DFT results

With r²SCAN, we obtain for an O atom (bonded to 2 In and 1 Ga; 3.89 Å from the defect) at an O vacancy (charge +2; the missing O was bonded to 1 Ga and 2 Zn; nearest metals Zn at 2.2 Å, Ga at 2.5 Å, Zn at 2.8 Å, Ga at 3.1 Å and Ga at 3.5 Å) in InGaZnO4 in the amorphous phase (remark: not checked against measurements; a learned potential made the glass; without the cell's charged background, about 0.2 eV higher per unit of positive charge; with the core hole its sign may differ) an initial-state O 1s binding-energy shift (relative to its element's mean in the defect-free film) of -0.37 eV and an initial-state O 1s binding-energy shift (relative to the same atom without the defect) of 0.16 eV.